First-principles data

compound & system & method & remark & harmonic wavenumber [cm-1] \\
\hline
Si(100)-(2×1) with the dangling bond of each dimer atom saturated by H & band of the rock of CH3 bonded to C (mixed with the rock of CH2 bonded to two C; rock of CH2 bonded to C and Si; the lower in wavenumber of 2 such; one mode per cell) at the reacting site after the step Si-H* + Si(nPr)(OMe)3 → Si-Si(nPr)(OMe)2* + MeOH, 1.2 nm² supercell & PBEsol & the product may have lower forms & 762 \\
amorphous SiO2 surface carrying 4.1 × 10¹⁴ OH/cm² & band of the C-H stretch of CH2 bonded to C and N (the higher in wavenumber of 2 such; one mode per cell) at the reacting site after the step O-H* + O-Hf(NEtMe)3* → (O)2Hf(NEtMe)2* + HNEtMe (earlier: Hf(NEtMe)4 binds at O-H and loses NEtMe as HNEtMe), 1.5 nm² supercell & rev-vdW-DF2 & such values missed their lab check in r2SCAN+rVV10; one small patch, and a learned potential made the glass; the product may have lower forms & 2965 \\